DFT results

compound, case, method, remark, binding energy to a neighboring Ta vacancy (positive = attractive) [eV]
Zn_Ta in a-Ta50Si20N30, avg. over sites, r2SCAN meta-GGA, not checked against measurements; a learned potential made the glass; sites were chosen for an easy hop of the host's atom, 0.13